Ti<sub>5</sub>CrN<sub>6</sub> in No. 12
functional: HSE06
remark: not the ground state
magnetic moment: 0.25 μB/atom